First-principles data

With MACE-MPA-0 (machine-learned potential), we obtain for AgLiCdSiS4 (space group I-4, no. 82) an elastic constant C44 of 21.49 GPa, a ν_VRH of 0.328, a polycrystalline P-wave velocity of 4.331 km s⁻¹, a transverse acoustic velocity vT in polycrystalline form of 2.192 km s⁻¹ and a Debye temperature from elastic constants of 261.1 K.

With r2SCAN, we obtain for Gd6GeTe3Se2 (space group C2/m, no. 12) (remark: not the ground state) a mean atomic volume of 28 Å³ per atom.

With HSEsol, we obtain for infinite-layer LaNiO2 (under 5 GPa) a net magnetization of 0.2 Bohr magnetons per atom.

Calculations on rhombohedral bismuth (under biaxial strain of +1% in the (10-10) plane) with TASK yield a calculated VBM–CBM gap of 0.0 eV. Experimentally, unstrained Bi (R-3m) has a smallest direct gap of 0.01 eV (0 K, L-point gap of a semimetal, indirect band overlap).

Calculations on C2Cl16Si6 (space group P-1, no. 2) (under 1.5 GPa) with rVV10 (remark: doubtful) yield a hole eff. mass (directional harmonic avg.) of 2.902 m0.

With LDA, we obtain for CoNiGeSi3 (space group R3m, no. 160) a density of states N(E) averaged over approximately EF ± 0.2 eV of 0.194 states/eV per atom.

With r2SCAN, we obtain for MgZn5S6 (space group C222) (-2% uniaxial strain along [001]) a longest Mg–X distance (X = first-shell neighbor) of 2.418 Å and an average transverse strain of 0.786 %.

Calculations on Mg2CoCu3O6 (space group Pm) (spins parallel) with r2SCAN yield a mean atomic volume of 10 Å³ per atom.

With PBEsol, we obtain for LaMn2Si2N (space group Cmmm, no. 65) (-0.5% [100] uniaxial strain) a mean atomic volume of 14 Å³ per atom.

With HSE06, we obtain for alpha-BaZrP2O8 a formation enthalpy of -3.1 eV atom⁻¹.

Calculations on Nb7Sn (space group I4/mmm, no. 139) (under biaxial strain of +2.4% in the (110) plane) with LDA yield a density of states N(E) averaged over approximately EF ± 0.2 eV of 1.234 states/eV per atom.

Calculations on HfZr2S5Te (space group P1, no. 1) with LC-ωPBE yield a calculated VBM–CBM gap of 5.9 eV.

Calculations on MAX-phase V2GaC (under biaxial strain of +2% in the (0001) plane, other dimensions fixed) with PBEsol+DMFT yield a largest local d moment surviving at long times in the paramagnet of 0.147 μ_B, a largest instantaneous d-shell magnetic moment of 1.806 μ_B and an effective mass enhancement of 1.218.

With HSE06, we obtain for silicon dioxide (SiO2) (space group Cc, no. 9) (under biaxial strain of -0.75% in the (001) plane) an effective mass of electrons of 0.56 m0. In the lab, SiO2 (amorphous) shows an electron mass of 0.5 m_e (film, tunnelling effective mass, thermally grown thin oxide, Fowler-Nordheim tunnelling).

With PBEsol, we obtain for gamma-silicon nitride (+1.6% [110] uniaxial strain) a hole eff. mass (directional harmonic avg.) of 0.752 m0, a strain energy of 3.912 meV atom⁻¹ and a uniaxial stress (+ tensile, − compressive) of 9.542 GPa.

Calculations on LuNi4Ga2Al (space group R-3m, no. 166) (under biaxial strain of +1% in the (10-10) plane, other dimensions fixed) with SG4 yield a density of states N(E) averaged over approximately EF ± 0.2 eV of 0.487 states/eV per atom.